| formula | space group | experimental value | functional | remark | largest atomic moment [μB] | magnetisation [T] | size of the spin polarisation at Fermi level [%] | lead of parallel spins over the best other order [meV per magnetic atom] |
|---|---|---|---|---|---|---|---|---|
| NpCu2Si2 | I4/mmm | ordered moment 2 μB (ThCr2Si2 type, for Np) | DFT (r2SCAN) | the magnetic order is undecided | 3.60 | 0.57 | 38 | 2 |